First-principles data

ordered Sn0.875Ge0.125O2 (No. 71) / strained cells' levels (r2SCAN, without spin-orbit coupling) / conduction-band deformation potential: 10.3 eV
Mo2SBr2 (No. 63) / strained cells' levels (r2SCAN, without spin-orbit coupling) / conduction-band deformation potential: 0.7 eV
TlIn5S7 (No. 11) / strained cells' levels (r2SCAN, without spin-orbit coupling) / conduction-band deformation potential: 1.5 eV
ScIn3S6 (No. 146) / strained cells' levels (r2SCAN, without spin-orbit coupling) / conduction-band deformation potential: 2.4 eV